| formula | space group | functional | remark | result | observed |
|---|---|---|---|---|---|
| BiMgGaS₄ | Imma, orthorhombic | r2SCAN | - | calculated direct band gap 1.22 eV; calculated electronic band gap E_g with SOC included 0.18 eV | - |
| LuOsPO | P4/nmm, tetragonal | HSE06 | - | calculated electronic band gap E_g with SOC included 0.00 eV | - |
| MgAl₂O₄ | Imma, orthorhombic | r2SCAN | - | bulk modulus B_0 211 GPa | MgAl2O4 (Fd-3m): bulk modulus = 196.2 GPa |
| KMo(SO₄)₂ | P3̄, trigonal | r2SCAN+U | - | magnetization M 0.25 Bohr magnetons per atom | - |
| Tl₂ScGaCl₆ | R3̄, rhombohedral | r2SCAN+rVV10 | - | 6s orbital population per Tl atom (occupied states) 2.0; thallium 6s band centre (filled states only, valence band top at zero) -3.57 eV; 6p orbital population per Tl atom (occupied states) 0.7; 3d orbital population per Sc atom (occupied states) 1.5; 4s orbital population per Ga atom (occupied states) 1.9; gallium 4s band centre (filled states only, valence band top at zero) -2.44 eV | - |
| TlPrP₂S₇ | P2₁/c, monoclinic | r2SCAN+rVV10 | 4f levels left out | calculated direct band gap 2.73 eV; calculated electronic band gap E_g with SOC included 2.69 eV; calculated minimum direct band gap with spin-orbit coupling 2.69 eV | - |
| Ag₂FeScO₄ | P3̄m1, trigonal | r2SCAN+U | - | 11 component of the elastic stiffness tensor in Voigt notation 217 GPa; 12 component of the elastic stiffness tensor in Voigt notation 76.8 GPa; 13 component of the elastic stiffness tensor in Voigt notation 88.0 GPa; 33 component of the elastic stiffness tensor in Voigt notation 376 GPa; 44 component of the elastic stiffness tensor in Voigt notation 11.2 GPa; 14 component of the elastic stiffness tensor in Voigt notation 0.5 GPa | - |
| Sc₃PdC | Imma, orthorhombic | r2SCAN | - | mass per unit volume 4.78 g cm⁻³ | - |